DFT results

We ran DFT (r2SCAN) on Co2 Cu1 Ni2 Ru2 [Pm, no. 6] and found that its cell volume per atom is 11.9 Å³ per atom. When Mg1 Pb1 Se2 [P4/mmm, no. 123] is calculated with MS-B86bl, the cell volume per atom is 25.9 Å³ per atom. When Co1 Fe4 Ni15 [P4/mmm, no. 123] is calculated with EAM (force field), the cell volume per atom is 11.1 Å³ per atom. We ran DFT (r2SCAN) on Ti8 W1 [I4/mmm, no. 139] and found that its cell volume per atom is 17.0 Å³ per atom.